Calculated properties

revTPSS gives a neutral Y-on-Hf antisite in YHfSb in P4/nmm (24-atom cell, from the pure elements) (remark: doubtful: it includes the strain energy of another functional's geometry) an energy of formation of 0.0 eV. r2SCAN predicts that CaTlInPbBr6 in R3 has a Debye temperature from elastic constants of 109.9 K. LDA predicts that the (100) surface of Hg5S2Te3 in I-4m2 (8.9 Å film) (remark: doubtful: the cells may differ in a second way, such as a distortion that only some of them made, so their differences needn't come from the stated change) has a calculated minimum direct band gap of 0.348 eV. HSE06 gives Mo2P3 in P-6m2 a density of states N(E) averaged over approximately E_F ± 0.4 eV of 0.156 states/eV per atom. HSE06 gives boron substituting for germanium in chalcopyrite ZnGeAs2 (1 in 8) a calculated widest gap in the density of states around E_F of 1.230 eV and a calculated gap between the highest occupied and lowest unoccupied levels of 0.000 eV. Experiment gives undoped ZnGeAs2 (chalcopyrite, I-42d) a band gap of 1.15 eV (300 K). HSE06 gives the (001) surface of CoNi2Se4 in C2/m (15.9 Å film) a calculated band gap E_g of 0.0 eV. AM05 gives the (11-20) surface plane of NiAgF2 in R-3m (4.4 Å film) (remark: doubtful: it includes the strain energy of another functional's geometry) an E_surf of 0.7 J m⁻². LDA predicts that the (100) surface plane of Zr2InAl in I-4m2 (8.3 Å film) has a work function of 4.1 eV. HLE16 predicts that InAl3P2Sb2 in C2 has a CBM effective mass of 0.13 m₀. PBEsol predicts that tungsten substituting for niobium (next to 8 Nb) in Nb3Rh in P4/mmm (1 in 24) has a substitution energy of 0.2 eV. r2SCAN gives IrPt3Ge4 in Pm a lattice constant a of 5.654 Å, a lattice parameter b of 3.703 Å and a c of 6.157 Å. LDA gives the (001) surface of NbGaF6 in Fm-3m (9.0 Å film) a valence band maximum below the vacuum level of 7.7 eV. HISS predicts that the (110) surface of orthorhombic PtSi in Pnma (6.1 Å film) (remark: doubtful: it includes the strain energy of another functional's geometry) has an E_surf of 1.7 J m⁻². optPBE-vdW predicts that a neutral Mo-on-Ni antisite (next to 12 Ni) in MoNi7 in Fm-3m (32-atom cell) has a density of states N(E) averaged over approximately E_F ± 0.4 eV of 1.285 states/eV per atom, a spin polarization P close to the Fermi level of -6.39 % and a largest atomic spin magnetic moment of 0.341 μB. r2SCAN+D4 predicts that calcium substituting for rubidium in RbTe in Pbam (1 in 16) has a net magnetic moment of the simulation cell (spin only) of 1 μB and a largest atomic spin magnetic moment of 0.174 μB. PET-MAD-S 1.6 (machine-learned potential) gives NaAg2Tl3S6 in C2/m an isotropic shear modulus μ (Hill approximation) of 13.95 GPa, an isotropic Young's modulus in the Voigt–Reuss–Hill (VRH) scheme of 38.57 GPa, a highest phonon frequency at q = 0 for the cell used in the calculation of 255.4 cm-1, an excess enthalpy over a mechanical mixture of R-3m AgTlS2 and R-3m NaTlS2 of 6.652 meV per atom, an isotropic Poisson ratio (VRH) of 0.382 and an aggregate compressional wave velocity V_P of 3.283 km/s.